DFT results

ZrPtSi in Pnma, +3.6% uniaxial strain along [100] by optPBE-vdW → calculated electronic band gap 0.0 eV
Fe2Pt3Ni2 in Cm, -3% biaxial strain in the (010) plane, other dimensions held by rMS-RPBEl → magnetic moment per atom 1.2 μB per atom
In6MoO12 in R-3 by DFT-PBEsol → E_f -1.7 eV atom⁻¹
MnNi6Zn in P4/mmm by DFT (LDA) → E_f -0.1 eV atom⁻¹
Mg2CuInSe4 in P1, P1 order with 50% unlike pairs by MACE-MPA-0 (machine-learned potential) → volume 26 Å³/atom
Ru3CoAgAl4 in Fmm2, +1.2% biaxial strain in the (001) plane by DFT-r2SCAN → volume 14 Å³/atom
Hf2SnO in Fdd2, at 2 GPa by DFT-HSE06 → calculated electronic band gap 0.0 eV
Pt3Mn4 in R3 by DFT-r2SCAN (remark: not the ground state) → calculated electronic band gap 0.0 eV